DFT results

HSE06 run on (112̄0)-oriented Al₃In₂P₄Sb surface (space group #160), film thickness 6.1 Å finished: ionization potential = 5.5 eV
r²SCAN+rVV10 run on (010)-oriented CdNaAs surface (space group #62), film thickness 8.9 Å finished: ionization potential = 4.0 eV
rMGGAC run on (110)-oriented Al₂GaP₃ surface (space group #36), film thickness 7.6 Å (remark: doubtful: the run may have ended in a false, metastable or unconverged electronic or spin state) finished: ionization potential = 6.2 eV
HISS run on (112̄0)-oriented MnKSbI₆ surface (space group #149), film thickness 3.8 Å (remark: doubtful: a label or description may not fit the structure that was computed) finished: ionization potential = 7.0 eV
LDA run on Ga₃InSe₃S (space group #6), freestanding sheet, 1 ML finished: ionization potential = 5.9 eV
r²SCAN+SOC run on Zr₃S₂Se₃Te, freestanding sheet finished: ionization potential = 5.4 eV
HSE06 run on (100)-oriented AgBaF₅ surface (space group #2), film thickness 8.3 Å finished: ionization potential = 8.4 eV
LDA run on Zr3TiS8, sheet finished: ionization potential = 6.5 eV